Calculated properties

| crystal | space group | case | method | work function [eV] |
|---|---|---|---|---|
| La3Ni26 | P-3m1 | (01-11)-oriented surface | DFT-r2SCAN | 3.57 |
| YFe3Si2 | P6/mmm | (21-30)-oriented surface | DFT-r2SCAN | 3.59 |
| ScAu2Zn | Fm-3m | (110)-oriented surface | DFT-r2SCAN | 4.09 |